Computed values

With r2SCAN meta-GGA, we obtain for intermetallic MgSc4Ag (P4/mmm) a theoretical energy band gap of 0.00 eV.
With HSE06 hybrid DFT, we obtain for a (11-20)-oriented HfTaSi2C4 surface (P3m1) (4.9 Å film) an average DOS within approximately ±0.2 eV of the Fermi level of 0.115 states/eV per atom.
Calculations on a (010)-oriented ordered Sr0.2Ca0.8O surface (C2/m) (3.4 Å film) with HLE16 yield an electron affinity (EA) of 1.34 eV.
Calculations on NaPdTl2F6 (sodium palladium thallium fluoride) (I4/mmm) with PET-MAD-S 1.6 (machine-learned potential) yield an atomic volume of 15.6 Å³/atom.